Simulation summary

orthorhombic Al₄InPAs₄ (space group Imm2, no. 44), neutral phosphorus-on-indium antisite defect, periodic cell with 50 atoms / DFT (r2SCAN) / average outward breathing displacement of the defect's nearest neighbours: -0.084 angstrom / largest atomic shift in the host crystal: 0.102 angstrom
tetragonal Y₂O₂BrI (space group P4mm, no. 99), tellurium substituting for bromine, substituted fraction x = 1/4 / HSE06+D3(BJ) / substitution energy: 3.01 eV
rhombohedral AgRu₂Y₄ (space group R3̄m, no. 166), (101̄1) slab, film thickness 8.2 Å / optB88-vdW / near-Fermi-level density of states (DOS, window half-width ≈ 0.2 eV): 0.795 states/eV per atom
tetragonal Al₃InAs₂Sb₂ (space group P4̄m2, no. 115), neutral arsenic monovacancy, periodic cell with 32 atoms / hybrid DFT (HSE06) / computed energy separation between the highest filled and lowest empty states: 0.000 eV
tetragonal Pd₄CoFe (space group P4/mmm, no. 123), (101) slab, film thickness 10.5 Å / DFT-PBEsol / near-Fermi-level density of states (DOS, window half-width ≈ 0.2 eV): 0.908 states/eV per atom / spin polarization near EF: -67.48 % / maximum local spin moment: 3.097 Bohr magnetons
orthorhombic In₂AlFe₃Co₆ (space group Immm, no. 71) / PBEsol+DMFT / maximum dynamically screened moment of a d shell in the paramagnetic state: 2.637 Bohr magnetons / maximum equal-time d-shell moment: 2.823 Bohr magnetons
hexagonal Ti₂NAs (space group P6₃/mmc, no. 194), lead substituting for titanium, substituted fraction x = 1/16 / mBEEF (remark: doubtful: it includes the strain energy of another functional's geometry) / substitution energy: 6.88 eV
HgZn2SSe2 (space group Cm), (010) surface, 6.0 Å film / SCAN+rVV10 / electron affinity: 4.12 eV
tetragonal AlNiTi₂ (space group P4/mmm, no. 123), neutral nickel monovacancy, periodic cell with 32 atoms / PBEsol+DMFT / maximum dynamically screened moment of a d shell in the paramagnetic state: 0.276 Bohr magnetons / maximum equal-time d-shell moment: 1.677 Bohr magnetons
Pd3Tl2S2 (space group R-3m) / hybrid DFT (HSE06) / near-Fermi-level density of states (DOS, window half-width ≈ 0.4 eV): 0.374 states/eV per atom / isotropic shear modulus μ (Hill approximation): 11.43 GPa / aggregate Young's modulus Y (VRH): 32.18 GPa / c11: 75.12 GPa / c12: 60.58 GPa / c13: 40.80 GPa
cubic Zn₂Ti₃N (space group P4₁32, no. 213), neutral hydrogen in an interstitial position, periodic cell with 24 atoms / rev-vdW-DF2 / near-Fermi-level density of states (DOS, window half-width ≈ 0.4 eV): 0.848 states/eV per atom
trigonal In₇Mg₂ (space group P3̄1m, no. 162), (0001) slab, film thickness 21.9 Å / r2SCAN+SOC (remark: doubtful: the k-mesh, or the interpolation on it, may be too coarse) / near-Fermi-level density of states (DOS, window half-width ≈ 0.2 eV): 0.332 states/eV per atom
tetragonal WTaSi₄ (space group P4/mmm, no. 123), (110) slab, film thickness 11.4 Å / MS0 / vacuum work function: 4.17 eV
6H-silicon carbide, beryllium substituting for silicon (site 3 of 3), substituted fraction x = 1/24 / DFT (LDA) / computed widest band gap in the vicinity of the Fermi level: 1.469 eV / computed energy separation between the highest filled and lowest empty states: 0.000 eV [measured: undoped SiC (α (mainly 6H), P63mc): band gap 2.86 eV (298 K)]
high-pressure clinoenstatite (magnesium metasilicate) (space group C2/c, no. 15), bismuth substituting for silicon, substituted fraction x = 1/8 / DFT-PBEsol / substitution energy: 7.48 eV
Rh₂BaGeP, slab model of the (100) surface, slab thickness of about 8 Å / hybrid DFT (HSE06) / near-Fermi-level density of states (DOS, window half-width ≈ 0.2 eV): 0.350 states/eV per atom
hexagonal MnZr₆Si₂ (space group P6̄2m, no. 189) / PET-OMat-S (machine-learned potential) / c44: 61.72 GPa / polycrystalline Poisson's ratio ν (Hill average): 0.308
HfWSi (space group Pnma), Zr substituting for Hf, 1 in 8 / hybrid DFT (HSE06) / near-Fermi-level density of states (DOS, window half-width ≈ 0.4 eV): 0.308 states/eV per atom
Ti3Cu2Al4 (space group C2/m) / DFT-PBEsol / near-Fermi-level density of states (DOS, window half-width ≈ 0.2 eV): 0.624 states/eV per atom / isotropic shear modulus μ (Hill approximation): 87.08 GPa / aggregate Young's modulus Y (VRH): 212.9 GPa / polycrystalline Poisson's ratio ν (Hill average): 0.222 / longitudinal sound velocity vl (polycrystalline): 7.186 km/s / aggregate shear-wave velocity VS: 4.294 km/s
monoclinic Zn₅MgSTe₄Se (space group Pm, no. 6) / DFT-PBEsol / formation energy: -0.55 eV atom⁻¹
monoclinic Ag₂AuBa₄ (space group C2/m, no. 12), (110) slab, film thickness 13.8 Å / DFT (r2SCAN) / mean nearest-neighbour (NN) spacing: 3.144 angstrom / z_max − z_min of the slab's atomic positions: 12.88 angstrom / smallest interatomic separation: 2.852 angstrom
rhombohedral ZnLa₃N (space group R3̄c, no. 167), fluorine substituting for nitrogen, substituted fraction x = 1/6 / DFT (r2SCAN) / substitution energy: -2.21 eV
triclinic Al₂Fe₃Si₃ (space group P1̄, no. 2), tin substituting for aluminum (15-fold site), substituted fraction x = 1/8 / DFT (LDA) (remark: doubtful: it includes the strain energy of another functional's geometry) / substitution energy: 1.78 eV
FeCo2Pt (space group I-4m2), (100) surface, 5.4 Å film / hybrid DFT (HSE06) / near-Fermi-level density of states (DOS, window half-width ≈ 0.2 eV): 0.321 states/eV per atom / spin polarization near EF: -22.80 % / maximum local spin moment: 3.498 Bohr magnetons